compound  space group  system  functional  remark  result  lab value
triclinic magnesium titanium oxide Mg₂Ti₃O₈  P1  -  PBE0  -  volume 10.3 Å³ per atom  -
MgScTi6N8  Fm-3m  -  r²SCAN, for the best-conducting or the mean polarisation  above a zero of ε1 at 2.04 eV that is too damped to count  energy ħω_pl of the lowest plasma resonance (highest-conductivity or mean polarisation) 12.10 eV  -
tetragonal calcium lanthanum tantalum nitride CaLa₂Ta₂N₆  I4/mmm  -  DFT-r2SCAN  -  shear modulus μ 76 GPa; elastic modulus 195 GPa  -
rhombohedral As₂Te₃  -  -  r²SCAN+D4  -  ΔHf 0.02 eV atom⁻¹  As2Te3 (C2/m): formation enthalpy -37.656 kJ/mol (298.15 K)
orthorhombic ordered Sn₀.₅Ge₀.₅Se  Pmn2₁  -  DFT-r2SCAN  -  vertical energy gap from the conduction band edge to the next band up 1.62 eV; minimum energy spacing between the highest and second-highest valence bands near the band edge 0.31 eV; lowest hole effective mass in any crystal direction 0.18 mₑ; hole effective mass in the heaviest direction 2.55 mₑ; energy separation between the VBM and the opposite-spin valence band edge 0.00 eV; vertical energy spacing from the valence band edge to the next band below 0.70 eV  -
tetragonal Sc-Ru-Ga compound Sc₄RuGa₃  P4/mmm  -  DFT-r2SCAN  -  magnetic moment 0.00 μB per atom  -
triclinic PbThMo₁₀Re₂Se₄S₁₂  P-1  temperature: 300  Boltzmann equation in the hybrid HSE06  -  direction-averaged lattice thermal conductivity κ_lat at 300 K from the HSE06 phonon BTE 1.28 W/m·K; phonon thermal conductivity κph in the direction where it is lowest, from the Boltzmann equation with HSE06 at 300 K 0.91 W/m·K; lattice thermal conductivity anisotropy ratio κ_max/κ_min at 300 K (BTE, HSE06) 1.82; HSE06-BTE average phonon linewidth normalized by frequency at 300 K 1.21 %; fractional contribution of the wave-like channel to κph at T = 300 K (BTE, HSE06 force constants) 10.55 %  -
rhombohedral iron titanium oxide Fe₅TiO₈  R-3m  -  DFT-r2SCAN  -  B0 189 GPa  -
KB4N4  P-6m2  -  r²SCAN+rVV10  -  minimum plasma energy over polarizations 1.50 eV; ratio of the second-largest to the largest principal plasma energy 1; solar absorptance αs (flat surface) 58 %; luminous transmittance in daylight (10 nm film) 91 %; localised surface plasmon Q factor (−ε1/ε2) for 1550 nm light 5.14; reflectivity at 1550 nm 63 %  -
PbSnO3  R-3  -  r²SCAN+rVV10  -  mass density 7.58 g cm⁻³; energy above the lowest-energy combination of other phases 30 meV/atom; E_coh per atom 4.69 eV atom⁻¹  PbSnO3 (phase not stated): density 8.1 g/cm³
orthorhombic rhenium manganese boride ReMn₂B(023) slab  Cmcm  -  DFT-r2SCAN  -  E_vac − EF 4.66 eV  -
trigonal zinc beryllium selenide ZnBe₂Se₃  P3m1  temperature: 300, grain: 20  Boltzmann equation in r²SCAN  -  BTE-calculated mean phonon thermal conductivity κph at 300 K using the r²SCAN functional 24.47 W/m·K; lowest directional κL at 300 K (r2SCAN, phonon BTE) 16.93 W/m·K; κph anisotropy ratio (max/min, 300 K, r2SCAN-BTE) 1.67; mean ratio of phonon line width to phonon frequency at 300 K (DFT-BTE, r2SCAN) 0.59 %; r2SCAN BTE coherent share of κ_lat at 300 K 0.37 %; r2SCAN orientationally averaged lattice thermal conductivity κ_lat for 20 nm grains at 300 K 5.2 W/m·K  -
trigonal CaSc₃V₂Mo₂C₈(0001) slab  P3m1  -  DFT-PBEsol  -  E_surf 1.78 J/m2  -
Sr2ZrO4  Pbca  -  DFT-r2SCAN  -  mass density 5.08 g cm⁻³; energy above the lowest-energy combination of other phases 15 meV/atom; E_coh per atom 6.35 eV atom⁻¹  -
cubic lithium indium aluminum sulfide LiIn₄AlS₈  F-43m  -  DFT-r2SCAN  -  ΔHf -0.94 eV atom⁻¹  -
Ba5Ta4O15  P-3m1  -  DFT-HSE06  -  calculated smallest direct gap 4.58 eV  -
monoclinic scandium aluminum oxide ScAl₃O₆  Cm  temperature: 300, grain: 20  DFT-HSE06  -  phonon thermal conductivity in the direction of highest conductivity at 300 K from HSE06 Boltzmann transport calculations 23.25 W/m·K; isotopically pure mean κL at 300 K (HSE06, BTE) 17.10 W/m·K; 4ph share of the total scattering rate of heat-carrying phonons at 300 K (HSE06 phonon BTE) 4.6 %; phonon MFP at 50% of cumulative κL at 300 K from the HSE06 Boltzmann transport equation 46.8 nm; κph(300 K) along a from HSE06 Boltzmann transport calculations 11.84 W/m·K; κph,b (300 K, HSE06 BTE) 23.25 W/m·K  -
orthorhombic aluminum phosphide AlP  Pbam  -  DFT-r2SCAN  -  mass density 2.30 g cm⁻³; energy above the lowest-energy combination of other phases 43 meV/atom; E_coh per atom 4.19 eV atom⁻¹  AlP (F-43m): cohesive energy 4.26 eV per atom (bulk 3D crystal); AlP (zincblende, F-43m): density 2.42 g/cm³ (298 K)
orthorhombic cesium copper oxide CsCuO  Cmcm  temperature: 300  Boltzmann equation in r²SCAN+U  -  directionally averaged κL at 300 K (BTE, r2SCAN+U) 1.38 W/m·K; r2SCAN+U BTE phonon thermal conductivity κph in the direction of poorest heat conduction at 300 K 0.77 W/m·K; ratio of κph along the most conductive direction to that along the least conductive (300 K, Boltzmann equation, r²SCAN+U) 2.92; mean relative phonon linewidth at 300 K (BTE, r2SCAN+U) 5.62 %; proportion of κ_lat due to intermode phonon tunnelling at 300 K (Boltzmann transport, r²SCAN+U) 8.06 %  -
hexagonal rhenium osmium boride ReOsB₄  P-6m2  -  DFT-r2SCAN  -  ΔHf -0.37 eV atom⁻¹  -
SrAg4Bi2  R-3m  -  optB86b-vdW  -  magnetic moment 0.00 μB per atom  -
monoclinic Si₂Te₃  C2/m  -  DFT-HSE06  -  ΔHf -0.12 eV atom⁻¹  Si2Te3 (P-31c): formation enthalpy -0.159 eV/atom (mass spectrometry of vapour)
rhombohedral Te₄I(11-20) slab  R-3m  -  r²SCAN+rVV10  -  E_surf 0.18 J/m2  -
trigonal Cs₂Sr₂SbAsO₆  P-3  -  DFT-r2SCAN  -  BTE-calculated LTC along the a axis at 300 K using r2SCAN 1.61 W/m·K; κL along b at 300 K (r2SCAN, phonon BTE) 1.61 W/m·K; r2SCAN BTE lattice thermal conductivity along c at 300 K 0.46 W/m·K; Λ at κ_cum/κL = 0.5 (r2SCAN phonon BTE, 300 K) 18.9 nm; isotopically pure average lattice thermal conductivity at 300 K (r2SCAN, BTE) 1.23 W/m·K; Γ_4ph/Γ_total of heat-carrying phonons at 300 K (r2SCAN, BTE) 11.1 %  -
orthorhombic ordered In₀.₅Ga₀.₅O  Ima2  -  HSEsol  -  calculated smallest direct gap 1.38 eV; mass density 6.30 g cm⁻³; energy above the lowest-energy combination of other phases 191 meV/atom  -
SiS2  I-42d  -  Meep, on r²SCAN with the gap of HSE06  -  WGP extinction ratio at 193 nm 22.3 dB; wire-grid polarizer transmittance at 193 nm 34 %  -
monoclinic hafnium tantalum carbide HfTa₅C₅  C2/m  -  linear response in r²SCAN  -  electron-phonon coupling constant λ 0.45  -
monoclinic scandium sulfide Sc₂S₃  C2/m  -  DFT-r2SCAN  -  shear modulus μ 39 GPa; elastic modulus 96 GPa  -
monoclinic rubidium sodium aluminum telluride RbNaAl₂Te₄  C2/c  -  r²SCAN+rVV10  -  ΔHf -0.86 eV atom⁻¹  -
PF3  P213  -  r²SCAN+rVV10  -  mass density 2.11 g cm⁻³; energy above the lowest-energy combination of other phases 46 meV/atom; E_coh per atom 4.03 eV atom⁻¹  -
tetragonal Ni-Pt compound Ni₈Pt  I4/mmm  -  DFT-r2SCAN  -  calculated energy gap 0.00 eV  -
monoclinic mercury molybdenum oxide Hg₈Mo₃O₁₃  P2/c  -  r²SCAN+rVV10  -  B0 44 GPa  -